Calculated properties

[r²SCAN+rVV10] Si(110) with a monolayer of H (one on each outermost Si atom), etch step H2O2(g) → H2O (near the surface, with no covalent bond to it) + O (on the site's own Si and its neighbour H), with the surface's Si-H (the named bond) parted (the first reaction of H2O2 near the Si-H end group's bond of (*Si)(*SiH)2SiH), 1.25 nm² cell: scissile O–O bond length in the transition-state geometry = 1.82 Å, lower bound on the wavenumber of the unstable (imaginary) mode at the TS = 518 1/cm
[rev-vdW-DF2] the transition state for diffusion of N into the Sc-terminated ScSi(010) surface, axes c < a < b, the most weakly bound atom of an adsorbed layer of 5.2 N atoms/nm² (3 per cell), with the others left on the surface, between its most stable site up to 2.15 Å deep and that 2.15 to 4.3 Å deep: lower of the two N vibrational frequencies perpendicular to the path (host atoms fixed) = 569 1/cm, higher frequency of the two N modes orthogonal to the reaction coordinate in a rigid host = 589 1/cm
[GGA-PBEsol] germanium (Ge), lithium–tin defect pair (Liᵢ–Sn(Ge)), at the measured lattice, charge +1, C2v symmetry, local vibrational mode: the 2nd highest of 3: ω_harm (64-site cell, 1 k-point) = 356 1/cm
[r²SCAN+rVV10] perovskite LaLuO3, (111) film at +2% biaxial strain, space group P21/c (remark: not checked against measurements; 4f levels left out): calculated E_gap = 5.1 eV
[r²SCAN] gallium nitride (GaN), vacancy–calcium defect pair (v(N)–Ca(Ga)), charge 0 (remark: the vacancy's electrons may be shared out unevenly): average Bader charge of 2 Ga atoms 2.4 Å from the defect center (lower-valued of 2 types at that distance) = 1.15 e, net Bader charge of one gallium atom located 2.4 Å from the center of the defect, for the higher-valued of 2 kinds of site there = 1.20 e, q_Bader(N) averaged over 3 atoms 2.7 Å from the defect center = -1.67 e, q_Bader(N) for one atom 2.9 Å from the defect center = -1.60 e, q_Bader(N) averaged over 4 atoms 3.3 Å from the defect center = -1.60 e, q_Bader(Ga) averaged over 2 atoms 3.4 Å from the defect center = 1.61 e
[optB88-vdW//rev-vdW-DF2] SiH₂I adsorbed on the Br-precovered (6.4 nm⁻²), Si-terminated (112) surface of tetragonal WSi₂, 1.24 nm² cell (remark: the same calculation in rev-vdW-DF2 missed its lab check on clean surfaces; the surface itself rearranges; the layer rearranges into a higher form than its reference, and a lower one may exist; the layer has a lower arrangement that the search missed): E_form (ref. SiH₄(g), HI(g), H₂(g)) = -0.60 eV
[r²SCAN] a-InZnO (In:Zn = 1:3), In atom (bonded to 6 O; to 5 O without the defect; 3.58 Å from the defect) at an O vacancy holding two H (charge 0; as two H on metals; the missing O was bonded to 3 In and 1 Zn; nearest metals In at 1.7 Å, Zn at 2.3 Å, In at 2.4 Å, In at 2.7 Å and In at 3.6 Å) (remark: not checked against measurements; a learned potential made the glass; with the core hole its sign may differ): initial-state indium 1s core-electron binding energy minus its mean value in the film without defects = -0.16 eV, change in the atom's initial-state In 1s binding energy on introducing the defect = -0.05 eV
[a mean-field microkinetic model on r²SCAN+rVV10//rev-vdW-DF2 (worse than guessing on published processes)] thermal ALD Cu on Cu(111), pulse sequence [CuI]3 → O₂ → NH₃, doses: 10 Pa for 2 s then 100 Pa for 10 s then 100 Pa for 10 s, with 5 s purges (remark: this model missed its lab check; growth may be false or begin too cold, as the functionals may put it too far downhill; saturation is unsure, as dense layers rebuild the surface; no growth of Cu, with solid CuO favoured): net Cu atom uptake per ALD cycle at 100 °C = 0.00 atoms/nm²
[r²SCAN] bixbyite yttria, hydrogen–zirconium defect pair (Hᵢ–Zr(Y)), charge 0, on the Y site with 6 O at 2.28 Å: q_Bader(O) for one atom 0.9 Å from the defect center = -1.42 e, q_Bader(Y) for one atom 2.0 Å from the defect center = 2.19 e, q_Bader(O) for one atom 2.4 Å from the defect center = -1.44 e, q_Bader(Y) for one atom 2.5 Å from the defect center = 2.20 e, q_Bader(O) averaged over 3 atoms 2.8 Å from the defect center = -1.45 e, q_Bader(O) for one atom 3.3 Å from the defect center = -1.44 e
[r²SCAN on HSE06 geometries] cubic diamond (carbon), substitutional platinum impurity (Pt(C)), charge +1, spin 1/2, about C3v symmetry, nucleus: C with 4 C at 1.50 to 1.56 Å and 1 Pt at 2.52 Å, 1.5 Å from the atom with the most spin, mean of 3 alike: net unpaired spin inside the atomic Voronoi polyhedron = -0.002 electrons
[PBEsol (partly with r²SCAN force constants) + T-matrix and Boltzmann transport] zinc-blende InAs in F-43m, Bi on As's site, neutral, 1e20 defects/cm³ (remark: the same calculation in r2SCAN missed its lab check; the host's gap nearly or wholly closes in this functional): κL at 200 K = 17.2 W/(m K), κL at 400 K = 9.16 W/(m K), κL at 600 K = 6.07 W/(m K)
[HSE06 on r²SCAN geometries] amorphous In-Ga-Zn oxide (In:Ga:Zn = 1:4:1), O atom (bonded to 1 In and 2 Ga; 3.44 Å from the defect) at interstitial H (charge +1; as a hydroxyl; nearest metals Ga at 2.3 Å, In at 2.8 Å, Ga at 3.0 Å, Zn at 3.1 Å and Ga at 3.2 Å) (remark: such values missed their lab check; a learned potential made the glass; includes a lasting rearrangement of the glass): C_Q (e²qQ/h) of ¹⁷O = 5.49 MHz
[r²SCAN+rVV10] SrMoO₃/t-KNbO₃ (P4mm)/SrMoO₃ (001) junction with SrO-terminated electrodes at zero bias (short circuit), 17 cation planes thick, ending in NbO2, cubic perovskite SrMoO3 strained to fit the film, started as one domain, polarity named as it started, planes counted from the interface that the polarization points away from (remark: not checked against measurements; the film split into two opposed domains, so its polarization and field are only means): cation ⟨q_Bader⟩ in cation layer 7 = 2.84 e, cation ⟨q_Bader⟩ in cation layer 8 = 0.83 e, cation ⟨q_Bader⟩ in cation layer 9 = 2.82 e, cation ⟨q_Bader⟩ in cation layer 10 = 0.83 e, cation ⟨q_Bader⟩ in cation layer 11 = 2.81 e, cation ⟨q_Bader⟩ in cation layer 12 = 0.83 e
[r²SCAN + Landauer transport] Mg-decorated Σ3(110) twist GB in bcc-Mo, substituting for Mo, 2.37 solute atoms per nm² (remark: this method missed its lab check on pure metals' clean boundaries; the solute hardly binds there; the solute's site lies off the boundary plane; may not be converged): solute contribution to the specific grain boundary resistance = 0.184 fΩ m², area-specific resistance = 0.944 fΩ m², ⟨R⟩, average electron reflection probability = 52.2 %, areal Landauer conductance = 0.5530 ×10¹⁵ S/m²
[rev-vdW-DF2] oxygen interstitial in the subsurface region of W(100), 1.2 O atoms/nm², most stable site up to 2.15 Å deep: lowest of the three vibrational frequencies of O (host atoms fixed) = 198 1/cm, middle of the three vibrational frequencies of O (host atoms fixed) = 204 1/cm, vibrational wavenumber of O in the frozen host (highest of its three modes) = 652 1/cm
[binary-encounter-Bethe (BEB) theory on G0W0 levels//ωB97X-D3(BJ)] gaseous MoF4, name: molybdenum tetrafluoride (remark: not checked against measurements): ionization rate constant Kiz for Maxwellian electrons at Te = 2 eV = 7.4e-17 m³/s, ionization rate constant Kiz for Maxwellian electrons at Te = 3 eV = 7.4e-16 m³/s, ionization rate constant Kiz for Maxwellian electrons at Te = 5 eV = 6.3e-15 m³/s, ionization rate constant Kiz for Maxwellian electrons at Te = 10 eV = 4.3e-14 m³/s